Calculated properties

1. Y2MnRe3Al4C2 in Fmmm: DFT-PBEsol longitudinal sound velocity v_l (polycrystalline) 5.883 km s⁻¹, polycrystalline shear wave velocity 3.300 km s⁻¹, Debye temperature (elastic) 440.5 K
2. InAl2GaBAs5 in Cm: PET-MAD-S 1.6 (machine-learned potential) longitudinal sound velocity v_l (polycrystalline) 5.230 km s⁻¹, polycrystalline shear wave velocity 3.061 km s⁻¹, Debye temperature (elastic) 362.0 K
3. AlB₃SbAs₃ in No. 8: PET-OMat-S (machine-learned potential) longitudinal sound velocity v_l (polycrystalline) 6.181 km s⁻¹, polycrystalline shear wave velocity 3.743 km s⁻¹, Debye temperature (elastic) 474.2 K
4. Sc₄HfZrIn₂ in No. 139: HSE12s longitudinal sound velocity v_l (polycrystalline) 4.801 km s⁻¹, polycrystalline shear wave velocity 2.780 km s⁻¹, Debye temperature (elastic) 321.9 K
5. MnNi₃S₄ in No. 215: PET-OMat-S (machine-learned potential) longitudinal sound velocity v_l (polycrystalline) 4.239 km s⁻¹, polycrystalline shear wave velocity 2.232 km s⁻¹, Debye temperature (elastic) 288.0 K
6. BeAg₂IBr₃ in No. 8: GFN1-xTB (tight binding) longitudinal sound velocity v_l (polycrystalline) 2.414 km s⁻¹, polycrystalline shear wave velocity 1.081 km s⁻¹, Debye temperature (elastic) 114.3 K
7. Be4Te3O in P-43m: MACE-MPA-0 (machine-learned potential) longitudinal sound velocity v_l (polycrystalline) 5.117 km s⁻¹, polycrystalline shear wave velocity 2.586 km s⁻¹, Debye temperature (elastic) 332.2 K
8. Ba₂Y₂Ag₂S₂TeSe₃ in No. 8: DFT-r2SCAN longitudinal sound velocity v_l (polycrystalline) 3.942 km s⁻¹, polycrystalline shear wave velocity 2.252 km s⁻¹, Debye temperature (elastic) 248.5 K
9. Bi₂TaNbO₈ in No. 3: DFT-PBEsol longitudinal sound velocity v_l (polycrystalline) 4.876 km s⁻¹, polycrystalline shear wave velocity 2.555 km s⁻¹, Debye temperature (elastic) 360.8 K
10. cubic antiperovskite Sr₃NBi: DFT-PBEsol longitudinal sound velocity v_l (polycrystalline) 4.171 km s⁻¹, polycrystalline shear wave velocity 2.621 km s⁻¹, Debye temperature (elastic) 283.6 K
11. RuCuAl₆ in No. 225: DFT-PBEsol longitudinal sound velocity v_l (polycrystalline) 5.918 km s⁻¹, polycrystalline shear wave velocity 2.455 km s⁻¹, Debye temperature (elastic) 340.8 K
12. Nb₆IrSn in No. 200: PET-MAD-S 1.6 (machine-learned potential) longitudinal sound velocity v_l (polycrystalline) 4.800 km s⁻¹, polycrystalline shear wave velocity 2.445 km s⁻¹, Debye temperature (elastic) 311.5 K
13. half-Heusler MgPtSb in No. 216: PET-OMAD-S (machine-learned potential) longitudinal sound velocity v_l (polycrystalline) 3.928 km s⁻¹, polycrystalline shear wave velocity 1.945 km s⁻¹, Debye temperature (elastic) 237.1 K
14. MgLu₃O in No. 221: PET-OMAD-S (machine-learned potential) longitudinal sound velocity v_l (polycrystalline) 3.696 km s⁻¹, polycrystalline shear wave velocity 2.036 km s⁻¹, Debye temperature (elastic) 248.6 K
15. LiHfRhPb in No. 216: PET-OMAD-S (machine-learned potential) longitudinal sound velocity v_l (polycrystalline) 3.949 km s⁻¹, polycrystalline shear wave velocity 1.998 km s⁻¹, Debye temperature (elastic) 260.0 K
16. PdAuNi₂Sn₈ in No. 139: DFT-HSE06 longitudinal sound velocity v_l (polycrystalline) 3.788 km s⁻¹, polycrystalline shear wave velocity 1.762 km s⁻¹, Debye temperature (elastic) 211.1 K
17. Ti₆PtIn in No. 200: PET-MAD-S 1.6 (machine-learned potential) longitudinal sound velocity v_l (polycrystalline) 5.148 km s⁻¹, polycrystalline shear wave velocity 2.666 km s⁻¹, Debye temperature (elastic) 347.1 K
18. GaAl3As2PSb in Cm: GFN1-xTB (tight binding) longitudinal sound velocity v_l (polycrystalline) 4.816 km s⁻¹, polycrystalline shear wave velocity 2.543 km s⁻¹, Debye temperature (elastic) 298.0 K
19. CaMg3As2N6 in P1: DFT-PBEsol longitudinal sound velocity v_l (polycrystalline) 7.483 km s⁻¹, polycrystalline shear wave velocity 4.089 km s⁻¹, Debye temperature (elastic) 581.5 K
20. TiOsIrAl in F-43m: DFT-PBEsol longitudinal sound velocity v_l (polycrystalline) 5.802 km s⁻¹, polycrystalline shear wave velocity 3.306 km s⁻¹, Debye temperature (elastic) 455.3 K
21. HfZr3P4 in Pm-3m: PET-OMAD-S (machine-learned potential) longitudinal sound velocity v_l (polycrystalline) 5.785 km s⁻¹, polycrystalline shear wave velocity 3.021 km s⁻¹, Debye temperature (elastic) 385.5 K
22. Mg₂Cd₂Hg₂Te₅S in No. 5: DFT-PBEsol longitudinal sound velocity v_l (polycrystalline) 3.222 km s⁻¹, polycrystalline shear wave velocity 1.538 km s⁻¹, Debye temperature (elastic) 162.2 K
23. NiPd5Ag2 in P2/m: DFT-PBEsol longitudinal sound velocity v_l (polycrystalline) 4.742 km s⁻¹, polycrystalline shear wave velocity 2.272 km s⁻¹, Debye temperature (elastic) 311.3 K
24. Y₃ScAg₄ in No. 229: DFT-PBEsol longitudinal sound velocity v_l (polycrystalline) 4.102 km s⁻¹, polycrystalline shear wave velocity 2.045 km s⁻¹, Debye temperature (elastic) 243.5 K